compound, theory, remark, result
CHCHCCHCHCHC* on Rh(100), optB88-vdW//rev-vdW-DF2, the same calculation in rev-vdW-DF2 missed its lab check, ΔE_form (ref. CH4(g) and H2(g)) 5.92 eV
Ir–(cyclic C(CH2)CHCHCHCH) fragment on the Ir(100) surface, r²SCAN+rVV10//rev-vdW-DF2, "the same calculation in rev-vdW-DF2 missed its lab check; an adsorbate's ring lies on the surface, and has nearly left its metal", "E_f [reference phases: Ir(s), CH4(g), H2(g)] 4.82 eV"